DFT results

RbBaLaTi3O9 (space group Cm)
functional: HSE06
computed direct band gap: 3.87 eV

RbIBrCl (space group Cm)
functional: HSE06
computed direct band gap: 2.96 eV
computed band gap with SOC: 2.78 eV

tellurium(I) iodide (space group C2/m)
functional: HSE06
computed direct band gap: 0.91 eV
experiment: TeI (α, P-1): optical gap = 1.0 eV (powder, diffuse reflectance)

AgF (space group Cmcm)
functional: HSE06
computed direct band gap: 2.10 eV
experiment: AgF (Fm-3m): smallest direct gap = 4.63 eV (single crystal, direct transition at zone centre)

Ge2BiP3 (space group Pnma)
functional: r2SCANh
computed direct band gap: 2.00 eV
calculated density: 5.01 g/cm3

Rb6(TeO3)TeF2 (space group P3m1)
functional: HSE06
computed direct band gap: 3.02 eV

Lu(SeO3)F (space group P21/m)
functional: HSE06
computed direct band gap: 5.64 eV
calculated density: 5.50 g/cm3
energy relative to competing phases: -26 meV/atom

caesium hexafluorotantalate (space group Cmmm)
functional: HSE06
computed direct band gap: 8.67 eV

Sr2ZnWN4 (space group P21/m)
functional: HSE06
computed direct band gap: 2.93 eV

ZnSnTe5 (space group I-4)
functional: HSE06
computed direct band gap: 1.26 eV

RbLi3TiSe4 (space group P-43m)
functional: HSE06
computed direct band gap: 3.61 eV

tin difluoride (space group Fm-3m)
functional: HSE06
computed direct band gap: 4.51 eV